First-principles data

When ScYLa₂ (Pmmm, #47) is calculated with AM05 (remark: doubtful: it relaxed to a cell whose proportions differ from the given one's by over 8%), the formation energy is 0.0 eV per atom.

When SnCaRb₂O₄ (P2/m, #10) is calculated with PBEsol, the formation energy is -1.9 eV per atom.

We ran PET-OMAD-S (machine-learned potential) on BiCu₃S₄ (I-42m, #121) and found that its formation energy is -0.3 eV per atom.

We ran PBEsol on VPbAsO₆ (P312, #149) and found that its formation energy is -1.7 eV per atom.

When AlGaCu₂S₄ (I-4, #82) is calculated with PET-OMAD-S+D3(BJ) (machine-learned potential), the formation energy is -0.8 eV per atom.

When MgCa₂Te₃ (P-3m1, #164) is calculated with PET-MAD-S 1.6 (machine-learned potential), the formation energy is -1.6 eV per atom.

We ran HSE06 on ordered Mg₀.₄Zn₀.₆O (R3m, #160) and found that its formation energy is -2.0 eV per atom.

We ran PET-OMat-S (machine-learned potential) on Hf₂Te (I4/mmm, #139) and found that its formation energy is -0.3 eV per atom.

We ran LDA on BaSe₂O₆ (R3, #146) and found that its formation energy is -1.0 eV per atom.

We ran LDA on ordered Mg₀.₇₅Cd₀.₂₅S (Cmmm, #65) (remark: doubtful: it includes the strain energy of another functional's geometry) and found that its formation energy is -1.3 eV per atom.

When SnKO₃ (P4mm, #99) is calculated with PBEsol, the formation energy is -1.2 eV per atom.

When delta-Pd2Al3 (P-3m1) is calculated with LDA, the formation energy is -0.8 eV per atom.

When GaAlAsBi (Pmc2₁, #26) is calculated with PET-OMAD-S (machine-learned potential), the formation energy is -0.1 eV per atom.

We ran rMS-RPBEl on AlCu₇ (Fm-3m, #225) and found that its formation energy is -0.1 eV per atom.

We ran MACE-MPA-0 (machine-learned potential) on PbZn₂AuCa (I4mm, #107) and found that its formation energy is -0.3 eV per atom.

When half-Heusler RhTiSb is calculated with r²SCAN, the formation energy is -0.9 eV per atom.